DFT results

When an O atom (bonded to 2 In and 1 Ga; 3.00 Å from the defect) at an O vacancy (charge 0; the missing O was bonded to 1 In and 1 Ga; nearest metals In at 1.6 Å, Ga at 1.6 Å, In at 3.2 Å, Zn at 3.6 Å and Ga at 3.8 Å) in InGaZnO₄ in a low-density amorphous state at 4.75 g/cm³ is calculated with HSE06 on r2SCAN geometries (remark: such values missed their lab check; a learned potential made the glass), the ¹⁷O C_Q is -4.57 MHz.

We ran r2SCAN with semicore states on an O atom (bonded to 1 In, 2 Ga and 1 Zn at 1.83 to 2.43 Å) in amorphous InGaZnO_x (In/Ga/Zn molar ratio 1/3/2) (defect-free, melt-quenched sample 4) (remark: such values missed their lab check; a learned potential made the glass) and found that its ¹⁷O C_Q is -3.01 MHz.

When an O atom (bonded to 1 In, 1 Ga and 1 Zn; 2.44 Å from the defect) at interstitial H (charge +1; as a hydroxyl; nearest metals Zn at 2.3 Å, In at 2.6 Å, In at 2.7 Å, In at 2.9 Å and In at 2.9 Å) in amorphous InGaZnO_x (In/Ga/Zn molar ratio 2/1/1) is calculated with HSE06 on r2SCAN geometries (remark: such values missed their lab check; a learned potential made the glass), the ¹⁷O C_Q is 5.31 MHz.

When an O atom (bonded to 3 Ga; 2.50 Å from the defect) (the lower in coupling of 2 such) at interstitial H (charge -1; as H on metal; nearest metals Ga at 1.5 Å, Ga at 1.9 Å, Ga at 2.9 Å, Ga at 3.2 Å and Ga at 3.3 Å) in Ga₂O₃ in the amorphous state is calculated with LAK on r2SCAN geometries (remark: such values missed their lab check; a learned potential made the glass; usually not the lowest form at this charge), the ¹⁷O C_Q is 5.56 MHz.

We ran HSE06 on r2SCAN geometries on an O atom (bonded to 4 In; 3.18 Å from the defect) at an O vacancy (charge 0; the missing O was bonded to 2 In and 2 Zn; nearest metals In at 1.4 Å, Zn at 2.2 Å, Zn at 2.6 Å, Zn at 2.6 Å and In at 2.7 Å) in amorphous In-Ga-Zn oxide (In:Ga:Zn = 5:1:6) (remark: such values missed their lab check; a learned potential made the glass) and found that its ¹⁷O C_Q is 4.08 MHz.

We ran LAK on r2SCAN geometries on an O atom (bonded to 2 In and 1 Ga; 2.83 Å from the defect) at an O vacancy holding one H (charge +1; as H on metal; the missing O was bonded to 2 In and 1 Ga; nearest metals Ga at 2.0 Å, In at 2.4 Å, In at 2.7 Å, In at 3.1 Å and In at 3.3 Å) in amorphous In-Ga-Zn oxide (In:Ga:Zn = 10:1:1) (remark: such values missed their lab check; a learned potential made the glass) and found that its ¹⁷O C_Q is 3.73 MHz.

We ran r2SCAN meta-GGA on an O atom (bonded to 3 In and 1 Ga at 1.92 to 2.30 Å) in amorphous In-Ga-Zn oxide (In:Ga:Zn = 4:2:3) (defect-free, quenched sample 4) (remark: such values missed their lab check; a learned potential made the glass) and found that its ¹⁷O C_Q is 2.16 MHz and its asymmetry ηQ of the quadrupole coupling tensor is 0.83.

We ran r2SCAN with semicore states on an O atom (bonded to 1 In, 1 Ga and 2 Zn at 1.97 to 2.20 Å) in amorphous In-Ga-Zn oxide (In:Ga:Zn = 2:2:1) (defect-free, quenched sample 4) (remark: such values missed their lab check; a learned potential made the glass) and found that its ¹⁷O C_Q is 1.77 MHz.

When an O atom (bonded to 3 Ga; 2.51 Å from the defect) at an O vacancy (charge +2; the missing O was bonded to 3 Ga; nearest metals Ga at 2.1 Å, Ga at 2.6 Å, Ga at 2.7 Å, Ga at 3.1 Å and Ga at 3.4 Å) in amorphous In-Ga-O with In:Ga = 1:5 is calculated with LAK on r2SCAN geometries (remark: such values missed their lab check; a learned potential made the glass; includes a lasting rearrangement of the glass), the ¹⁷O C_Q is 6.49 MHz.

When an O atom (bonded to 3 In and 1 Ga; 3.76 Å from the defect) at interstitial H (charge -1; as a hydroxyl; nearest metals Ga at 2.5 Å, In at 2.6 Å, In at 2.8 Å, In at 2.9 Å and In at 3.0 Å) in amorphous In-Ga oxide (In:Ga = 1:1) is calculated with r2SCAN meta-GGA (remark: such values missed their lab check; a learned potential made the glass; metals trap two of the electrons, and in HSE06 such forms are almost never as stable as charge +1; includes a lasting rearrangement of the glass), the ¹⁷O C_Q is -1.99 MHz and the asymmetry ηQ of the quadrupole coupling tensor is 0.39.

When an O atom (bonded to 1 In and 2 Ga; 2.86 Å from the defect) at an O vacancy holding one H (charge +1; as H on metal; the missing O was bonded to 1 In, 1 Ga and 2 Zn; nearest metals Zn at 2.0 Å, Zn at 2.0 Å, In at 2.5 Å, Ga at 2.9 Å and Ga at 3.2 Å) in amorphous InGaZnO_x (In/Ga/Zn molar ratio 3/1/2) is calculated with HSE06 on r2SCAN geometries (remark: such values missed their lab check; a learned potential made the glass), the ¹⁷O C_Q is 5.17 MHz.

When an O atom (bonded to 1 Ga and 2 Zn at 1.78 to 1.97 Å) in amorphous InGaZnO_x (In/Ga/Zn molar ratio 1/3/6) (defect-free, melt-quenched sample 2) is calculated with HSE06 on r2SCAN geometries (remark: such values missed their lab check; a learned potential made the glass), the ¹⁷O C_Q is 4.86 MHz.